Computed values

| crystal | symmetry | case | theory | Weiss constant from a fit to ordered spin states [K] | spin-wave bandwidth (total-energy mapping method) [meV] | D_sw (energy-mapping method) [meV Å²] |
|---|---|---|---|---|---|---|
| Ac2 Co1 Mn1 O6 | #12 | transition: Curie | r²SCAN+U fit to orders | 494 | 172 | 222 |